Simulation summary

## NaLi3H4 (Pm-3m, no. 221), neutral lithium vacancy (VLi), 32-atom supercell
PW91 results
remark: doubtful
cell spin magnetic moment: 0.370 μ_B
largest local magnetic moment (spin contribution): 0.010 μ_B

## Cs2FI (P4/mbm, no. 127)
r2SCAN meta-GGA results
calculated lowest direct band-gap energy E_dir: 3.800 eV

## TaGa3 (I4/mmm)
DFT (PBEsol) results
average DOS within approximately ±0.4 eV of the Fermi level: 0.261 states/eV per atom

## HfGeTe4 (Cmc21, no. 36), (110) face, 7.7 Å thick film
vdW-DF-cx results
ionization energy: 4.76 eV

## W2C (P-31m), B substituting for C (site 1 of 2), 1 in 9
DFT (PBEsol) results
remark: doubtful: it includes the strain energy of another functional's geometry
substitution energy E_sub: 0.01 eV

## Mg3STe2 (P-3m1, no. 164), (11-20) face, 6.0 Å thick film
HSE06 hybrid DFT results
calculated band gap: 0.68 eV

## B20 CoSi (P213), (001) surface, 8.8 Å film
optB86b-vdW results
work function: 4.69 eV
experiment: CoSi (P213): work function 4.87 eV (polycrystal)

## Zn4SiGe3N8 (P1, no. 1)
DFT (PBEsol) results
ρ: 5.816 g/cc
average nearest-neighbor distance ⟨d_NN⟩: 1.865 Å
a: 5.147 Å
unit cell dimension b: 5.394 Å
unit-cell parameter c: 6.370 Å
average distance d_avg from Ge to the 4 nearest atoms: 1.861 Å